First-principles data

Calculations on the second transition state in the aqueous cleavage of the Ge-O bond of Ge(OGeH3)(OH)2-OGeH3 (a cluster model of GeO2) by acid hydrolysis with H3O⁺ (3 further explicit waters, etchant at 1 mol/L, associative path; at this point: H transfer) with B3LYP-D4/C-PCM yield a Ge–O distance to the leaving group of 2.038 Å and a magnitude of the imaginary frequency ν‡ of 410 cm⁻¹.

Calculations on the gas-phase protolysis GeCl4 + CH3CH(CH3)OH → GeCl3OCH(CH3)2 + HCl with ωB97X-D3(BJ) yield a newly formed Ge–O bond distance in product 1 of 1.73 Å, a MBO(Ge–O) for the new bond in the first product of 1.12, a Hirshfeld stockholder charge on the first product's germanium atom of 0.48 e, a H–Cl internuclear separation for the new bond in the second-listed product of 1.28 Å and a MBO of the newly formed H–Cl bond in product 2 of 0.99.